Ca2Sr2As2O (Cmm2) (superlattice with a 2 + 2 repeat) was studied in r2SCAN, where its average distance from Ca to its 2 nearest neighbors equals 2.578 angstrom.